First-principles data

## amorphous In-Ga-Zn oxide (In:Ga:Zn = 4:2:3), Zn atom (bonded to 4 O; to 5 O without the defect; 2.10 Å from the defect) at an O vacancy (charge 0; the missing O was bonded to 1 In, 1 Ga and 2 Zn; nearest metals Ga at 1.5 Å, Zn at 1.7 Å, Zn at 2.1 Å, In at 2.4 Å and Zn at 3.4 Å)
LAK on r²SCAN geometries results
remark: such values missed their lab check; a learned potential made the glass
QCC C_Q for Zn-67: -21.5 MHz

## Hf/Pt(111) (single adatom, B step, triangular microfacet)
r²SCAN+rVV10 results
remark: this method missed its lab check on metal adatoms; the adatom is metastable, as it's lower once it enters or rearranges the surface; the slab's magnetism may be an artefact
step-foot adsorption energy, E_ads = E(slab+atom) − E(slab) − E(atom): -9.638 eV

## In_Hf near the a-HfO2/a-In3GaZn2O8 interface, layer: amorphous HfO2, distance from interface 1: 5.7 Å, bonded atoms: 6 O
HSE06 results
remark: one site in one model; this method missed its lab check
a_iso (17O, atom with the most spin, q = 0): -41.5 MHz

## ZB InAs, Cr replacing In, defect conc. 1E20/cm3, q = +1, 2 unpaired e⁻, excl. free-carrier scattering
HSE06 (partly with r²SCAN force constants) + T-matrix and Boltzmann transport results
remark: the same calculation in r2SCAN missed its lab check on dopants that give free carriers; the defect's scattering is probably a little low; leaves out scattering by the defect's spin or reorientation
phonon thermal conductivity at 200 K: 23.5 W/m·K
phonon thermal conductivity at 400 K: 13.1 W/m·K
phonon thermal conductivity at 600 K: 8.87 W/m·K

## a-In–Ga–Zn–O with cation ratio In:Ga:Zn = 1:1:4, In atom (neighbours O at 2.10, 2.11, 2.12, 2.18 and 2.19 Å; nearest metal Zn at 3.03 Å; 5.19 Å from the defect) at an O vacancy with one H 2.5 Å away (charge 0; as H on metal; the missing O was bonded to 1 In, 1 Ga and 2 Zn; the metals nearest to the vacant site are Ga at 1.8 Å, Zn at 2.1 Å, In at 2.4 Å, Zn at 2.5 Å and Ga at 3.3 Å)
LAK on r²SCAN geometries results
remark: not checked against measurements; a learned potential made the glass; the isotropic part lacks core polarization; this form is never the stable one in HSE06
¹¹⁵In Fermi contact hyperfine coupling: 36.9 MHz
smallest-magnitude principal value of the ¹¹⁵In hyperfine tensor: 35.5 MHz
intermediate-magnitude principal value of the ¹¹⁵In hyperfine tensor: 35.7 MHz
¹¹⁵In hyperfine interaction along the principal axis of strongest coupling: 39.5 MHz

## polar orthorhombic ZrO2 (space group 29) with cation-site In at 6.25% and compensating O vacancies on 1.56% of the O sublattice, (111) film, -2% biaxial strain, Zr30In2O63 SQS cell, homogeneous polarization switching via Pbcm with O crossing the cation planes
LDA results
remark: the same calculation in r2SCAN+rVV10 missed its lab check; real films switch at far lower fields
intrinsic E_c from the steepest slope of the path (forward): 17.6 MV/cm
intrinsic coercive field from the maximum slope of the switching path, backward: 13.9 MV/cm

## rutile TiO2, Ir replacing Ti, charge +1, spin 1, about D2h symmetry, nucleus: O with 3 Ti at 1.94 to 1.98 Å, 3.56 Å from the atom with the most spin, mean of 4 alike
HSE06 results
¹⁷O isotropic hyperfine coupling constant: -0.78 MHz
anisotropic ¹⁷O hyperfine coupling constant b (A∥ = a + 2b): -0.37 MHz
¹⁷O quadrupole coupling constant: 1.78 MHz
electric field gradient asymmetry parameter: 0.78
Voronoi atomic spin population ρ: 0.006 electrons
p-projected spin magnetization within the atom's PAW sphere: 0.006 electrons

## α-Al2O3(0001), hydroxylated, 15.3 bridging OH groups/nm², reaction O-H* + O-Hf(NEtMe)3* → (O)2Hf(NEtMe)2* + HNEtMe (later ligand exchange; following O-H* + Hf(NEtMe)4 → O-Hf(NEtMe)3* + HNEtMe; the grafted Hf is bonded to one O and two OH of the surface), surface cell area 1.37 nm²
ωB97M-V//r²SCAN+rVV10 results
remark: r2SCAN+rVV10 missed its lab check on barriers; the path ends above the lowest product, and the step's own rise may be far lower
effective energy barrier including the desorption step (largest climb from any state to any later state): 1.08 eV

## W-site Re in amorphous Ta40W35Si25, average over sites
RPBE on r²SCAN geometries results
remark: not checked against measurements; a learned potential made the glass; only 2 sites gave a value
substitutional formation energy referenced to bulk Re and bulk W: -0.38 eV

## amorphous InZnO_x (In/Zn = 1/1), Zn atom (bonded to 4 O; 3.39 Å from the defect) at an O vacancy (charge +2; the missing O was bonded to 4 In; nearest metals In at 2.6 Å, In at 2.7 Å, In at 2.7 Å, In at 2.8 Å and Zn at 3.4 Å)
r²SCAN results
remark: such values missed their lab check; a learned potential made the glass; includes a lasting rearrangement of the glass
QCC C_Q for Zn-67: 18.3 MHz
quadrupolar asymmetry parameter η_Q: 0.18

## Cl diffusion along the Σ3(112)[1-10] symmetric tilt GB in fcc Rh
PBEsol results
remark: the same calculation in r2SCAN missed its lab check; may depend on the cell's width
migration energy of the Cl interstitial or interstitialcy along [11-1]: 2.52 eV

## PtCl2(CO)2 adsorbed on Si-terminated PtSi(011) (axes b < a < c) precovered with 5.7 Cl per nm², 1.58 nm² cell
r²SCAN+rVV10//rev-vdW-DF2 results
remark: the same calculation in rev-vdW-DF2 missed its lab check on clean surfaces
adsorbate binding energy (negative = attractive): -0.51 eV

## atomic O adsorbed on Si-terminated MnP-type RhSi(011) (axes b < a < c) precovered with 15.2 Si per nm², 1.58 nm² surface supercell
r²SCAN+rVV10//rev-vdW-DF2 results
remark: the same calculation in rev-vdW-DF2 missed its lab check on clean surfaces
formation energy with H2O(g) and H2(g) as reference states: -1.30 eV
ΔΔE_ads vs. clean surface (positive = weaker binding): -1.48 eV

## reaction Ru(EtCp)(dmpd)* → Ru(dmpd)* + (EtCp)* on Ru(10-15) precovered with 11.8 H per nm², 1.69 nm² cell, dmpd: 2,4-dimethylpentadienyl
RPBE//rev-vdW-DF2 results
remark: the barrier may be far too high, as the path may not begin at the reactant's lowest pose; DFT didn't follow the whole path
transition-state level on the energy profile, with the gas-phase reactant as zero: 2.02 eV

## amorphous HfO2 with 6.7 OH/nm², reaction O-Hf(C5H5)(NMe2)2* + H2O → O-Hf(C5H5)(NMe2)(OH)* + HNMe2 (co-reactant's ligand exchange; following O-H* + HfCp(NMe2)3 → O-Hf(C5H5)(NMe2)2* + HNMe2; the grafted Hf is bonded to one O and one OH of the surface), surface cell area 1.19 nm²
transition-state theory on ωB97M-V//r²SCAN+rVV10 results
remark: r2SCAN+rVV10 missed its lab check on barriers; a higher saddle may lie on the way; one patch of a glass that a learned potential made; the barrier may be largely the molecule's release from another site
log10 of the number of barrier crossings per second per free site from the gas at 1 Torr, 200 °C: 2.6
log10 of the number of barrier crossings per second per free site from the gas at 1 Torr, 300 °C: 2.6
log10 of the number of barrier crossings per second per free site from the gas at 1 Torr, 400 °C: 2.6
log10(k/s⁻¹) from the adsorbed state at 100 °C: 1.9
log10(k/s⁻¹) from the adsorbed state at 200 °C: 4.1
log10(k/s⁻¹) from the adsorbed state at 300 °C: 5.6

## B3 AlSb, Mo replacing Al, defect conc. 1E20/cm3, q = +1, 2 unpaired e⁻, excl. free-carrier scattering
PBEsol (partly with r²SCAN force constants) + T-matrix and Boltzmann transport results
remark: the same calculation in r2SCAN missed its lab check on dopants that give free carriers; the defect's scattering is probably a little low; leaves out scattering by the defect's spin or reorientation
κ_L (300 K, boundary MFP 20 nm): 3.68 W/m·K
κ_L (300 K, boundary MFP 100 nm): 7.23 W/m·K
κ_L (300 K, boundary MFP 1000 nm): 13.3 W/m·K

## α-cristobalite SiO2(101) with 4.9 single silanols per nm², band of the C-C stretch of CH bonded to two C and Ru (mixed with the bend of CH bonded to two C and Ru; the higher in wavenumber of 2 such; 2 modes per cell) at the reacting site before the step O-Ru(C5H5)* + H2O → O-Ru(OH)* + CpH (earlier: RuCp2 binds at O-H and loses Cp as CpH), 1.6 nm² cell
rev-vdW-DF2 results
remark: not checked against measurements
integrated IR absorption intensity per cell, polarised along the surface normal: 0.6 km/mol

## ordered Hf0.5Zr0.5O2 (Pc), defect pair of Al replacing Zr and Al replacing Zr, polar orthorhombic phase, Hf and Zr in alternate (001) planes, charge -1, spin 1/2, about C1 symmetry, nucleus: Zr with 7 O at 2.04 to 2.32 Å, 3.55 Å from the atom with the most spin
PBEsol on HSE06 geometries results
remark: this charge is never the stable one; the isotropic part lacks core polarization
⁹¹Zr anisotropic hyperfine coupling constant b (A∥ = a + 2b): -0.63 MHz

## wurtzite InN (P63mc), Sc replacing In, Δμ_i = 0 for all elements, relative to the elemental phases
rev-vdW-DF2 with HSE06 band edges results
remark: an unsure finite-size correction; not checked against measurements
formation energy for E_F in the middle of the band gap: -3.54 eV
favoured charge state with the Fermi energy at the middle of the band gap: 0.00 e

## O vacancy with added N near the amorphous Al2O3/amorphous InGaZnO4 interface, 0.6 Å deep in a-Al2O3, measured from interface 1
r²SCAN results
remark: one site in one model; a metastable level in HSE06; the defect moves or rebonds away from this site; includes a wider rearrangement of the stack; its depth differs with its charge; the same calculation in HSE06 missed its lab check
+3/+2 trap level above the valence band edge of amorphous InGaZnO4: 0.79 eV

## tetragonal GeO2, Ru replacing Ge, total magnetic moment 3 μB for q = +1 and 2 μB for q = 0
HSE06 results
remark: such energies were too low in their lab check
vertical emission energy for radiative capture of an electron by the defect in charge state +1: 2.16 eV
vertical defect-to-conduction-band transition energy, initial charge 0: 3.59 eV
vertical emission energy for radiative capture of a hole by the defect in charge state 0: 0.18 eV
vertical photoionization energy for hole emission from charge state +1: 1.61 eV

## monoclinic ZrO2(-111) with a hydroxylated surface: terminal OH 2.3 nm⁻², bridging OH 2.3 nm⁻², H2O 2.3 nm⁻², reaction O-H* + Hf(NEtMe)4 → O-Hf(NEtMe)3* + HNEtMe (first ligand exchange), surface cell area 1.33 nm²
HSE06-D3(BJ)//r²SCAN+rVV10 results
remark: r2SCAN+rVV10 missed its lab check on barriers; a higher saddle may lie on the way; the saddle covers only a later part of the step; the saddle covers only part of the step
reverse activation barrier measured from the adsorbed final state: 0.66 eV

## HfO2/SiO2 on a (001)-oriented silicon substrate, O atom (bonded to 3 Hf at 2.04 to 2.16 Å; 2.2 Å from the defect's centre; 4.5 Å into the amorphous HfO2 from the SiO2/HfO2 interface nearest the channel's lower face) at an O vacancy (charge 0; 4.5 Å into the amorphous HfO2 from the SiO2/HfO2 interface nearest the channel's upper face) in a stack
r²SCAN ΔSCF on HSE06 geometries results
remark: atoms' shifts narrowly missed their lab check; one small model of the interface; a final state kept from drawing electrons into an empty level; includes this model's interface dipole
shift in the oxygen 1s binding energy from its average in the interior of the amorphous SiO2 on the channel's upper face in the structure without the defect: -1.95 eV

## amorphous Sc2O3, one N2 molecule, at one cell's bottleneck, in a ring of 4 Sc and 4 O atoms, centred 1.6 Å from the nearest atom of the undisturbed glass, closest contact N to O 2.10 Å
r²SCAN on r²SCAN+rVV10 geometries results
remark: not checked against measurements; a learned potential made the glass; bonds of the glass change; for the intact gas, which may also react with the glass; a lower path may be missing
permeation barrier (highest point on the lowest-barrier path through the glass, relative to the free gas): 5.80 eV
E_TS − E_min for diffusion (TS: highest point of the easiest path through the glass, min: lowest-energy site): 3.30 eV

## lone P ad-atom directly on NiAl(110), with no layer in between
transition-state theory on RPBE with r²SCAN+rVV10's prefactor results
remark: the same calculation in r2SCAN+rVV10 missed its lab check on barriers
hopping rate per path in the easiest direction at 25 °C: 180 s⁻¹
hopping rate per path in the easiest direction at 100 °C: 24000 s⁻¹
hopping rate per path in the easiest direction at 250 °C: 6.2e+06 s⁻¹
hopping rate per path in the easiest direction at 400 °C: 1.4e+08 s⁻¹

## amorphous InGaO_x (In/Ga = 1/5), Ga atom (bonded to 5 O and 1 H; to 6 O without the defect; 2.19 Å from the defect) at an O vacancy holding one H (charge -1; as H on metal; the missing O was bonded to 3 Ga; nearest metals Ga at 2.0 Å, Ga at 2.2 Å, Ga at 2.2 Å, Ga at 3.4 Å and In at 3.5 Å)
r²SCAN results
remark: not checked against measurements; a learned potential made the glass; it may ionize in a larger cell; metals trap two of the electrons, and in HSE06 such forms are almost never as stable as charge +1; without the cell's charged background, about 0.2 eV higher per unit of positive charge; with the core hole its sign may differ
initial-state Ga 1s core-level binding energy shift relative to the Ga average in the defect-free film: -0.28 eV
initial-state ΔBE(Ga 1s) vs. the same atom without the defect: 0.39 eV

## amorphous Ga-Zn oxide (Ga:Zn = 2:1), O atom (bonded to 3 Ga at 1.87 to 2.09 Å), defect-free, quenched sample 6
r²SCAN results
remark: such values missed their lab check; a learned potential made the glass
C_Q(¹⁷O): 5.14 MHz
quadrupolar asymmetry parameter η_Q: 0.45

## gas-phase protolysis Cu(acac)2 + H2O2 → Cu(acac)(OOH) + Hacac, Hacac: acetylacetone (enol), acac: acetylacetonate
collision-limit rate theory on ωB97M-V//ωB97X-D3(BJ) results
remark: this method missed its lab check on rates; no saddle was found, and the real rate may be far lower
log10 of an upper limit on the rate constant (cm³ molecule⁻¹ s⁻¹) at 100 °C in the high-pressure limit: -18.5
log10 of an upper limit on the rate constant (cm³ molecule⁻¹ s⁻¹) at 200 °C in the high-pressure limit: -16.2
log10 of an upper limit on the rate constant (cm³ molecule⁻¹ s⁻¹) at 300 °C in the high-pressure limit: -14.6
log10 of an upper limit on the rate constant (cm³ molecule⁻¹ s⁻¹) at 400 °C in the high-pressure limit: -13.5

## a-In–Ga–Zn–O with cation ratio In:Ga:Zn = 2:3:1, O atom (neighbours Ga at 1.94 Å (which has 5 O), In at 2.07 Å (6 O), In at 2.16 Å (6 O); 3.02 Å from the defect) at interstitial H (charge -1; as H on metal; nearest metals In at 1.8 Å, Ga at 1.9 Å, In at 2.5 Å, Zn at 2.6 Å and In at 3.2 Å)
LAK on r²SCAN geometries results
remark: such values missed their lab check; a learned potential made the glass; usually not the lowest form at this charge
C_Q(¹⁷O): 2.54 MHz
quadrupolar asymmetry parameter η_Q: 0.47

## originally adsorbate-free amorphous InGaZnO4 following oxygen-to-chlorine exchange (7.7 O removed per nm², 2 Cl added per O removed), reaction O(surface) + 2 HCl(g) → 2 Cl(surface) + H2O(g), surface unit cell of 1.16 nm²
r²SCAN+rVV10 results
remark: not checked against measurements; a rebuilt layer, which a real surface needn't reach; one patch of a glass that a learned potential made
mean energy change of the reaction on going from 6.0 nm⁻² to this coverage: -0.93 eV

## adsorbate-free Al(111) surface, ordered monolayer of the alcohol C8H18O (R-OH → RO* + ½ H2, R = octyl), grafting density 3.63 molecules/nm², 1 per simulation cell
rev-vdW-DF2 results
remark: this kind of calculation missed its lab check; such tilts were far too large
θ_tilt of the chains (vs surface normal): 50 °

## Si(100)-(2×1):H,OH (one of each per dimer, OH at the same end of every dimer in a row), band of the bend of SiH bonded to three Si (4 modes per cell) at the reacting site before the step O-H* + O-MoO2Cl* → (O)2MoO2* + HCl (earlier: MoO2Cl2 binds at O-H and loses Cl as HCl), 1.2 nm² supercell
PBEsol results
remark: another conformer than in r2SCAN+rVV10
intensity-weighted band centre (harmonic): 578 1/cm